r2SCAN+rVV10 gives the (110) facet of monoclinic SrWN$_{3}$ (strontium tungsten nitride) [P2$_{1}$/c] (remark: perhaps lowered by a distortion) a surface energy of 1.05 J m⁻².
r²SCAN gives cubic intermetallic TiTc(310) surface [Pm$\bar{3}$m] a surface energy of 2.82 J m⁻².
r2SCAN+rVV10 predicts that chalcopyrite ZnSnP$_{2}$(211) surface [I$\bar{4}$2d] has a surface energy of 0.99 J m⁻².
r²SCAN gives orthorhombic intermetallic MoRh$_{2}$(103) surface [Pnma] a surface energy of 2.74 J m⁻².
r²SCAN gives hexagonal intermetallic Sc$_{2}$Fe$_{3}$Al(10$\bar{1}$0) surface [P6$_{3}$/mmc] a surface energy of 1.88 J m⁻².
r²SCAN predicts that the (101) surface of Cu2BeSiTe4 [I-42m] has a surface energy of 0.44 J m⁻².
r²SCAN gives the (10-11) surface of SrIr2O6 [P-31m] a surface energy of 0.87 J m⁻².
r²SCAN gives the ($\bar{2}$11) facet of triclinic TiTa$_{2}$O$_{6}$ (titanium tantalum oxide) [P$\bar{1}$] (remark: perhaps lowered by a distortion) a surface energy of 1.45 J m⁻².